As measured, CaI2 (P-3m1) has a band gap of 6.0 eV. rhombohedral CaI₂ (R3̄m, No. 166) was studied in PBEsol+D3(BJ), where its calculated band gap equals 3.1 eV. Measurements on AlN (P63mc) find a band gap of 6.2 eV (2H, direct). Within HSE06, wurtzite AlN is found to have a calculated band gap of 5.6 eV. Within vdW-DF-cx, tetragonal CaPdAl₆ (P4/mmm, No. 123) is found to have a calculated band gap of 0.0 eV. In the lab, CuCNS (R3m) shows an optical gap of 3.6 eV (β, p-type, absorption edge at 345 nm, diffuse reflectance). 3R beta-CuCNS was studied in HSEsol, where its calculated band gap equals 3.4 eV. orthorhombic ZrCd₂ (Fddd, No. 70) was studied in HSE06, where its calculated band gap equals 0.0 eV. tetragonal Cu₂HgSnTe₄ (I4̄2m, No. 121) (biaxially strained by +0.75% in the (001) plane) was studied in HSE06, where its calculated band gap equals 0.4 eV. Within PBEsol, monoclinic ordered Hf₀.₅Ti₀.₅TaN (Pm, No. 6) is found to have a calculated band gap of 0.0 eV. orthorhombic Au₂Si (Cmcm, No. 63) was studied in PBEsol, where its calculated band gap equals 0.0 eV. tetragonal Sc₃Ru₂Cd (P4/mmm, No. 123) was studied in HSE06, where its calculated band gap equals 0.0 eV. MgZn2In2Se6 (P1) was studied in GW (G0W0@HSE06), where its calculated band gap equals 2.4 eV. orthorhombic Sc₄AsSe₃ (Cmmm, No. 65) (biaxially strained by +3% in the (001) plane) was studied in r2SCAN, where its calculated band gap equals 0.0 eV. rhombohedral Cs₃TeO₃F₃ (R3, No. 146) was studied in PBEsol, where its calculated band gap equals 2.9 eV.